Simulation summary

Within PBE, hexagonal trisodium phosphide (space group P6_3/mmc) is found to have a ΔHf of -0.3 eV per atom. Experimentally, Na3P (P63/mmc) has a formation enthalpy of -32 kcal/mol (Na3As type).
NbRu2Al (space group Fm-3m) was studied in PBE, where its ΔHf equals -0.7 eV per atom.
Within MACE-MPA-0 (machine-learned potential), Mn4Sb3As (space group P-6m2) (remark: doubtful: it relaxed to a cell whose proportions differ from the given one's by over 8%) is found to have a ΔHf of -0.1 eV per atom.
Within PET-OMat-S (machine-learned potential), Cu3CoNi2P3 (space group Amm2) is found to have a ΔHf of -0.3 eV per atom.
Al3PAs2 (space group Cc) was studied in PBEsol, where its ΔHf equals -0.5 eV per atom.
Within r2SCAN+rVV10, CoAg2NiAl4 (space group I4mm) (remark: doubtful: it includes the strain energy of another functional's geometry) is found to have a ΔHf of -0.2 eV per atom.
In4PAs3 (space group Cmm2) was studied in AM05 (remark: doubtful: it includes the strain energy of another functional's geometry), where its ΔHf equals -0.2 eV per atom.
Within PBE+D3(BJ), WSeTe (space group P-3m1) is found to have a ΔHf of -0.3 eV per atom.
Ga4N3P (space group P-6m2) was studied in r2SCAN+D3(BJ), where its ΔHf equals 0.2 eV per atom.
Within PBE, CdZn3Te4 (space group Pm) (remark: doubtful: it includes the strain energy of another functional's geometry) is found to have a ΔHf of -0.4 eV per atom.
Within PBEsol, Sc2Cl3Br3 (space group Pm) is found to have a ΔHf of -2.0 eV per atom.
Within PBEsol, SnSi5C6 (space group P3m1) is found to have a ΔHf of 0.0 eV per atom.
Within PBEsol, RbLaZr2S6 (space group P4/mmm) is found to have a ΔHf of -1.6 eV per atom.
SbO2 (space group P42/mnm) was studied in PBEsol, where its ΔHf equals -1.3 eV per atom. In the lab, Sb2O4 (cervantite, Pna21) shows a formation enthalpy of -907.5 kJ/mol (298.15 K).
BaSrCu2O4 (space group Amm2) was studied in PBE, where its ΔHf equals -1.7 eV per atom.
NbPBr (space group P-6m2) was studied in PBE (remark: doubtful: it includes the strain energy of another functional's geometry), where its ΔHf equals -0.3 eV per atom.
Within vdW-DF2, Sr2TiZrO6 (space group I4/m) (remark: doubtful: it includes the strain energy of another functional's geometry) is found to have a ΔHf of -3.6 eV per atom.
Within WC, Al3PAsSb (space group Imm2) is found to have a ΔHf of -0.4 eV per atom.
Within PBEsol, Ba2SbTaO6 (space group P4/mmm) is found to have a ΔHf of -2.5 eV per atom.
ScBi3O6 (space group P-3m1) was studied in PBE, where its ΔHf equals -1.6 eV per atom.
Within PET-OMat-S (machine-learned potential), TaWMoP3 (space group P3m1) is found to have a ΔHf of -0.7 eV per atom.
Within MACE-MPA-0 (machine-learned potential), B2AlP2As (space group P3m1) is found to have a ΔHf of -0.1 eV per atom.
Within PET-OMat-S (machine-learned potential), SnGeC3 (space group Cm) is found to have a ΔHf of 1.0 eV per atom.
ZrSi4Ge5 (space group I-4m2) was studied in PET-OMAD-S (machine-learned potential), where its ΔHf equals 0.1 eV per atom.
Within PBEsol, TaWTe4 (space group P-6m2) (remark: doubtful: it includes the strain energy of another functional's geometry) is found to have a ΔHf of -0.1 eV per atom.
Within LDA, Au5HCl4 (space group I4/mmm) (remark: doubtful: it relaxed to a cell whose proportions differ from the given one's by over 8%) is found to have a ΔHf of -0.1 eV per atom.
LaAlSe3 (space group I-4m2) was studied in PET-OMat-S+D3(BJ) (machine-learned potential), where its ΔHf equals -1.3 eV per atom.
Within PBE, BaSrRu2O6 (space group Imm2) is found to have a ΔHf of -1.8 eV per atom.
Zn2SnGeO6 (space group R3) was studied in PBEsol, where its ΔHf equals -1.6 eV per atom.
Within PBEsol, CoNiGeSi (space group P2_1/m) (remark: doubtful: it includes the strain energy of another functional's geometry) is found to have a ΔHf of -0.5 eV per atom.
SnGeO4 (space group Pmn2_1) was studied in SevenNet-0+D3(BJ) (machine-learned potential), where its ΔHf equals -1.7 eV per atom.
AlWCO (space group P3m1) was studied in PBEsol, where its ΔHf equals -0.7 eV per atom.